{"formula": "bulk La2O3", "sg": "P-3m1", "case": "etch reaction 1/2 La2O3(s) + 3 HCl(g) + 2 CO(g) → LaCl3(CO)2(g) + 1.5 H2O(g)", "xc": "rev-vdW-DF2//r2SCAN+rVV10", "remark": "only r2SCAN+rVV10 has a lab check's verdict; the last uptake includes an O atom's return to its site", "overall reaction energy per removed atom [eV]": -0.37}
{"formula": "Si replacing Hf near the interface of an amorphous HfO2 layer on amorphous InGaZn4O7", "case": "2.5 Å into the amorphous HfO2 from interface 1, at a site bonded to 7 O, Fermi level at the VBM of amorphous InGaZn4O7, against Si and hcp Hf", "xc": "HISS", "remark": "one site in one model; includes a wider rearrangement of the stack; not converged with the cell's size; a hybrid's energy for a metal is a doubtful reference; not checked against measurements", "E_form(q = +2) [eV]": -1.43, "E_form(q = +1) [eV]": 0.96, "E_form(q = 0) [eV]": 2.81}
{"formula": "reaction ZrF* + H* → Zr* + HF* on Al-terminated D023-ZrAl3(110)", "xc": "RPBE//rev-vdW-DF2", "remark": "the saddle is only one stage's, and another may be higher; DFT didn't follow the whole path", "E_act vs. separately adsorbed reactants [eV]": 2.55}
{"formula": "non-crystalline CaMgSi2O6", "case": "reaction Ca-O + NH3 → Ca-NH2 + H-O of one molecule with one Ca-O bond, calcium–oxygen bond of 2.36 Å taken as representative, attacked calcium with 6 O neighbours, leaving oxygen bonded to 1 Si, 1 Mg and 1 Ca at 104° and 129° to the bond", "xc": "rev-vdW-DF2 on r2SCAN+rVV10 geometries", "remark": "barely checked against measurements; a learned potential made the glass; other bonds change too; probably about 0.2 eV too low, to judge by coupled cluster on molecules; the search is unsure in glasses with a metal; includes the molecule's move from another atom, where it may react more easily; the attacked bond doesn't fully break", "barrier to reaction from the molecule's energetically most favourable state beside the bond [eV]": 2.33}